DFT results

vysotskite (PdS) [P42/m], (100) surface, ending in 2 S over 3 Pd, from the bulk band edges
functional: HSE06 hybrid DFT
electron affinity: 4.77 eV

Rb2PdF6 [Fm-3m], Ba-on-Rb substitution (Ba_Rb), growth conditions giving the lowest defect formation energy
functional: r2SCAN with HSE06 band edges
remark: further charges may be stable; Its formation energy is below zero at every Fermi level, so either the crystal takes up this defect in bulk, or a competing phase that would limit it isn't listed
formation energy with Fermi level in mid gap: -0.54 eV

(0 0 1) SrSnS3 surface [Pnma], terminated by S over Sn, from the bulk band edges
functional: HSE06 hybrid DFT
ionization energy: 7.36 eV

(1 0 0) CuP2 surface [P2_1/c], terminated by Cu over P
functional: r2SCAN meta-GGA
surface energy: 0.51 J/m2